First-principles data

rev-vdW-DF2 predicts that W(CO)₆ adsorbed on the W(110) surface (remark: this method missed its lab check) has an adsorption energy (negative if bound) of -0.38 eV and a formation energy (against W(s), CH4(g), H2O(g) and H2(g)) of 11.16 eV.

transition-state theory on optB88-vdW//r2SCAN+rVV10 predicts that the reaction AsH3 → AsH2* + H* (with the H going to the surface's O, opening one of the surface's Si-O bonds) on methylated a-SiO₂ representing SiOCH, with surface densities of 2.8 nm⁻² for Si-CH₃ and 1.4 nm⁻² for OH (surface cell area 1.45 nm², p = 10 Pa) (remark: r2SCAN+rVV10 missed its lab check on sticking probabilities; a lower path may exist; one patch of a glass that a learned potential made; the product can fall back, so it assumes a further step that takes 1 s; the slab may have a lower form; with estimated vibrations) has a log10 of the net rate per site in s⁻¹, ignoring competing reactions (150 °C) of -29.5, a log10 of the net rate per site in s⁻¹, ignoring competing reactions (250 °C) of -26.4, a log10 of the net rate per site in s⁻¹, ignoring competing reactions (350 °C) of -24.3 and a log10 of the net rate per site in s⁻¹, ignoring competing reactions (450 °C) of -22.8.

r2SCAN-D4//ωB97X-D3(BJ) predicts that Br atom elimination from TiClBr₂ upon gas-phase electron capture to leave the TiClBr⁻ anion (remark: not checked against measurements; a ground state's spin is unsure) has a thermochemical threshold energy at 0 K of 2.58 eV.

r²SCAN gives an O atom (bonded to 1 In and 3 Zn; 3.03 Å from the defect) at an O vacancy (charge +2; the missing O was bonded to 1 In and 3 Zn; nearest metals Zn at 2.0 Å, Zn at 2.2 Å, In at 2.4 Å, Zn at 2.7 Å and Zn at 3.3 Å) in a-In-Zn-O (cation ratio In:Zn = 1:2) (remark: such values missed their lab check; a learned potential made the glass; includes a lasting rearrangement of the glass) a quadrupole coupling C_Q of ¹⁷O of 2.92 MHz and a field-gradient asymmetry η of 0.63.

r2SCAN+rVV10 predicts that a substrate-free ZrO₂ film with a thickness of 7 cation layers, cut parallel to the (110) plane of the polar Pca21 crystal (bare slab, polar direction along c) (remark: not checked against measurements) has a mean bond length in cation layer 7 (counted from the face with the higher vacuum level) of 2.075 Å.

DD-PBE0 gives a water molecule taken up intact or as two OH groups by an amorphous oxide of indium, gallium and zinc in the atomic ratio 1:2:1 (remark: a learned potential made the glass; not checked against measurements, and a related check on crystals missed) a standard deviation over sites beside voids of the energy as two hydroxyls less that as the whole molecule of 0.25 eV.

ωB97M-V//ωB97X-D3(BJ) gives gaseous AlH3(AsH3) (name: (arsine)trihydridoaluminium) a H 1s share of the orbital emptied by vertical ionization of 70 %, a Al 3p share of the orbital emptied by vertical ionization of 25 %, a share of the orbital emptied by vertical ionization that lies outside the free atoms' occupied shells of 4 % and a root-mean-square radius of the orbital emptied by vertical ionization of 1.8 Å.

r2SCAN-D4//PBE0-D3(BJ) gives the gas-phase reaction Al(N(CH3)2)Cl2 → Al(CH3NCH2)Cl2 + H (remark: not checked against measurements) a reaction enthalpy at 298 K of 364.5 kJ/mol.

DLPNO-CCSD(T)/CBS//B3LYP-D4 plus ωB97M-V/SMD solvation predicts that the HF-induced splitting of the Si–N bond in a water-solvated silicon nitride cluster (SiF₃-NHSiH₃) (3 additional explicit H₂O, etchant at 1 mol L⁻¹, associative reaction path) (remark: this method missed its lab check) has a Gibbs energy of the reactant complex relative to the separated reactants (25 °C) of 31.1 kJ/mol, a Gibbs energy of the first transition state relative to the separated reactants (Si-F forms and 2 H transfers, 25 °C) of 41.8 kJ/mol, a Gibbs energy of the first intermediate relative to the separated reactants (adduct, 25 °C) of 10.3 kJ/mol, a Gibbs energy of the second transition state relative to the separated reactants (2 H transfers, 25 °C) of 11.1 kJ/mol, a Gibbs energy of the second intermediate relative to the separated reactants (adduct, 25 °C) of -22.8 kJ/mol and a Gibbs energy of the third transition state relative to the separated reactants (Si-O forms, 25 °C) of -9.7 kJ/mol.

r²SCAN predicts that a Zn atom (neighbours O at 1.85, 1.88 and 1.93 Å; nearest metal Ga at 2.78 Å; 2.17 Å from the defect) at an O vacancy (charge +1; the missing O was bonded to 1 In and 2 Zn; nearest metals In at 2.0 Å, Zn at 2.1 Å, Zn at 2.2 Å, In at 3.3 Å and Ga at 3.5 Å) in a-In–Ga–Zn–O with cation ratio In:Ga:Zn = 3:1:2 (remark: not checked against measurements; a learned potential made the glass; the isotropic part lacks core polarization; this form is never the stable one in HSE06) has an isotropic ⁶⁷Zn hyperfine coupling of 12.2 MHz, a principal ⁶⁷Zn hyperfine value (smallest in size) of 8.0 MHz, a principal ⁶⁷Zn hyperfine value (middle in size) of 10.2 MHz and a principal ⁶⁷Zn hyperfine value (largest in size) of 18.4 MHz.

LDA predicts that Ca and Hf co-doped wurtzite GaN (16.7% and 16.7% of cation sites, respectively) ((0001) layer biaxially strained by -2%, one Ga₃₂Ca₈Hf₈N₄₈ quasirandom cell, no configurational averaging) (remark: not checked against measurements) has a lattice constant a of 3.251 Å and a lattice constant c of 5.345 Å.

HSE06 on r2SCAN geometries gives an O atom (bonded to 1 In and 2 Zn; 3.46 Å from the defect) at an O vacancy (charge 0; the missing O was bonded to 2 In, 1 Ga and 1 Zn; nearest metals Zn at 1.8 Å, In at 1.8 Å, Ga at 2.3 Å, In at 2.6 Å and Zn at 3.3 Å) in amorphous In-Ga-Zn oxide (In:Ga:Zn = 1:3:6) (remark: such values missed their lab check; a learned potential made the glass; it may ionize in a larger cell; the sign means little, as η is near 1) a quadrupole coupling C_Q of ¹⁷O of -5.14 MHz.

harmonic transition-state theory on rev-vdW-DF2 gives the formation of 2 CCC* from open-chain C6* on the Rh(211) slab (chain-C6: a chain of bare carbon atoms) (remark: this method missed its lab check on barriers) a log10 of the forward rate constant in s⁻¹ (200 °C) of -0.9, a log10 of the forward rate constant in s⁻¹ (300 °C) of 1.7, a log10 of the forward rate constant in s⁻¹ (400 °C) of 3.4 and a log10 of the backward rate constant in s⁻¹ (300 °C, per site at unit coverages) of 0.6.

HSE06 gives diffusion of Si-site P via Si vacancies in 4H-SiC (path: the lowest for long-range travel within one plane, charge -2) (remark: a rival form or path lies close; not checked against measurements) a migration volume (positive if pressure raises the barrier) of -2.1 Å³.

HSE06 gives a Si atom (bonded to 3 N at 1.67 to 1.73 Å and 1 O at 1.77 Å; at the interface) in a stack of amorphous Al₂O₃ film on amorphous Si₃N₄ (remark: one small model of the interface) an intrinsic-atomic-orbital (IAO) charge of Si (ground state) of 1.54 e.

r2SCAN+rVV10//rev-vdW-DF2 gives scission of surface-bound Mo(CH₃)F₄ into surface-bound MoF₄ and CH₃ on Mo(110) (remark: this method puts whole depositions too far uphill) a reaction energy (each species adsorbed separately) of -0.96 eV.

HSE06 on r2SCAN+rVV10 geometries predicts that zinc blende Al0.67Sc0.33N with compensating vacancies on 2.08% of the cation sites and compensating vacancies on 2.08% of the N sites (stress-free, one quasi-random Al31Sc16N47 cell) (remark: this method missed its lab check) has a calculated band gap (counting any defect levels) of 1.54 eV.

ωB97X-D3(BJ) gives the exchange reaction RuOF₄(g) + Si₂H₆(g) → RuH(O)F₃(g) + SiH₃SiH₂F(g) (remark: a species has a lower, rearranged form) a Ru-H distance (new bond in the first product) of 1.56 Å, a Ru-H Mayer bond order (new bond in the first product) of 0.89 and a Hirshfeld charge on the Ru in the first product of 0.88 e.

GGA-PBEsol predicts that wurtzite Al₀.₇₅Sc₀.₂₅N doped with 12.5% La on the cation sites (fully relaxed, single Al₃₀Sc₁₂La₆N₄₈ SQS) has a static permittivity perpendicular to c (at fixed strain) of 12.44 and a static permittivity along c (at fixed strain) of 16.69.

HSE06//r2SCAN+rVV10 predicts that the removal of one surface atom as GaCl3(g) on restructured a-InGaZnO₄ with OH groups after adsorption of 6.9 HCl molecules per nm² (cell area 1.16 nm²) (remark: not checked against measurements; a rebuilt layer, which a real surface needn't reach; an upper bound; one patch of a glass that a learned potential made) has a removal energy (at the easiest site found, with any ligands taken from the surface) of 3.82 eV.

HSE06 predicts that the (Al_Hf–N_O) defect complex in monoclinic HfO₂ (energetically preferred configuration in each charge state) (remark: the pair may not be bound; not checked against measurements) has a lowest principal value of the elastic dipole (positive if it expands the crystal) (charge -2, Fermi level at the valence band top) of -12.4 eV, a middle principal value of the elastic dipole (positive if it expands the crystal) (charge -2, Fermi level at the valence band top) of -2.7 eV and a highest principal value of the elastic dipole (positive if it expands the crystal) (charge -2, Fermi level at the valence band top) of 5.2 eV.

HSE06 predicts that an O atom (bonded to 2 Si at 1.63 to 1.64 Å with an angle of 136°; 2.5 Å from the defect's centre; 0.6 Å into the amorphous SiO2 from the Si/SiO2 interface at the channel's upper face) at interstitial H (charge +1; 1.3 Å into the amorphous SiO2 from the Si/SiO2 interface at the channel's upper face) in a stack of HfO₂-on-SiO₂ dielectric stack on the (001) surface of silicon (remark: one small model of the interface) has an intrinsic-atomic-orbital (IAO) charge of O (ground state) of -0.92 e.

ωB97M-V//ωB97X-D3(BJ) predicts that gaseous FeCp(CO)2 (name: dicarbonyl(cyclopentadienyl)iron) has a change in the cation's energy on relaxing from the neutral's geometry of -0.52 eV and a change in the anion's energy on relaxing from the neutral's geometry of -0.34 eV.

PBE0-D3(BJ)/SMD//B3LYP-D4 predicts that H₃PO₄-assisted hydrolysis of the Si–N bond in the silicon nitride cluster model SiF₃-NHSiH₃ in aqueous solution (3 additional explicit H₂O, etchant at 1 mol L⁻¹, associative reaction path) (remark: this method missed its lab check; in ωB97M-V/SMD it lies below a neighboring minimum, so is no barrier from that side) has a Gibbs energy of the fourth transition state relative to the separated reactants (H transfer, 25 °C) of -29.9 kJ/mol.

ωB97M-V//ωB97X-D3(BJ) predicts that the gas-phase ion-pair formation e⁻ + SnF4(thf) → SnF3(thf)⁺ + F⁻ + e⁻ (thf: tetrahydrofuran) (remark: not checked against measurements) has a thermochemical threshold energy at 0 K of 8.86 eV.

transition-state theory on RPBE with r2SCAN+rVV10's prefactor predicts that a single W adatom on Ru(0001) under 3% of biaxial tension (remark: not checked against measurements) has a rate per path of hopping in the easiest direction (25 °C) of 690 s⁻¹, a rate per path of hopping in the easiest direction (100 °C) of 57000 s⁻¹, a rate per path of hopping in the easiest direction (250 °C) of 8.6e+06 s⁻¹ and a rate per path of hopping in the easiest direction (400 °C) of 1.4e+08 s⁻¹.

ωB97M-V/SMD//B3LYP-D4 gives the reaction HF + Sn(OH)₃(OSnF(OH)₂) → SnF₂(OH)₂ + Sn(OH)₄ in aqueous solution (undissociated solutes at 1 mol L⁻¹ in pure water, no explicit solvent molecules) (remark: checked against only a few measurements; the continuum hydrates HF too weakly) a Gibbs energy of reaction at 25 °C of -26.4 kJ/mol and an electronic energy of reaction of -8.4 kJ/mol.

r2SCAN+rVV10 predicts that a free-standing (110) slab of monoclinic (P21/c) Hf₀.₅Zr₀.₅O₂ with 7 cation layers (clean surfaces, Hf and Zr occupying alternate lattice planes) (remark: not checked against measurements) has a mean cation Bader charge in cation layer 1 (counted from the face with the higher vacuum level) of 2.57 e, a mean cation Bader charge in cation layer 2 (counted from the face with the higher vacuum level) of 2.65 e, a mean cation Bader charge in cation layer 3 (counted from the face with the higher vacuum level) of 2.66 e, a mean cation Bader charge in cation layer 4 (counted from the face with the higher vacuum level) of 2.66 e, a mean cation Bader charge in cation layer 5 (counted from the face with the higher vacuum level) of 2.66 e and a mean cation Bader charge in cation layer 6 (counted from the face with the higher vacuum level) of 2.64 e.

PBEsol on HSE06 geometries predicts that a Si dangling bond (backed by two N and one O) with added F (charge 0; 2.4 Å into the amorphous Si4O5N2 from the interface; nearest its centre are F at 0.8 Å, Si at 0.8 Å and O at 1.9 Å) in a stack of Si(001)–Si₄O₅N₂ interface (remark: atoms' shifts narrowly missed their lab check; one small model of the interface) has an initial-state O 1s binding-energy shift caused by the defect (one atom 3.6 Å from the defect's centre) of 0.01 eV, an initial-state O 1s binding-energy shift caused by the defect (one atom 3.7 Å from the defect's centre) of -0.01 eV, an initial-state N 1s binding-energy shift caused by the defect (one atom 3.7 Å from the defect's centre) of 0.08 eV and an initial-state N 1s binding-energy shift caused by the defect (one atom 4.3 Å from the defect's centre) of 0.03 eV.

r2SCAN-D4//ωB97X-D3(BJ) predicts that gaseous BO2 (name: boron dioxide) (remark: this method's mean absolute error is over its lab check's limit) has an adiabatic electron affinity of 4.05 eV.

PBE0-D3(BJ)//ωB97X-D3(BJ) predicts that the gas-phase dissociation HfCp2Me2 → HfCpMe2 + Cp (remark: not checked against measurements) has a bond dissociation energy at 0 K of 4.36 eV.

rev-vdW-DF2 gives a 5-atom Rh cluster on the bare MgO(100) surface (putative global minimum, unreacted with the surface) (remark: the same calculation in r2SCAN+rVV10 missed its lab check) a binding energy per atom against isolated adatoms (positive if bound) of 2.06 eV, an energy to detach one atom as an isolated adatom of 3.30 eV, an energy per atom relative to the bulk metal of 2.33 eV, a binding energy per atom against free atoms (positive if bound) of 3.78 eV and an energy to split into adsorbed clusters of 3 and 2 atoms of 4.13 eV.